First-principles data

DD-PBE0 on HSE06 geometries gives a Sc dopant on a Si site adjacent to a Sc dopant on a Si site (ScSi–ScSi) in 4H-silicon carbide (4H structure, complex on a Si k-site and a second Si k-site, net charge -1, spin state S = 1/2, approximate point group C1) a summed spin population Σρ(C) of 0.85 electrons, a summed spin population Σρ(Sc) of 0.12 electrons and a summed spin population Σρ(Si) of 0.03 electrons.